Task: estimate the r2SCAN with HSE06's shift result for amorphous Te-As-Ge (23 at.% As and 21 at.% Ge, balance Te) (remark: a learned potential made the glass; this method failed a lab check: Tauc gap, between like materials).
Answer: computed optical band gap Eg from the Tauc plot 0.549 eV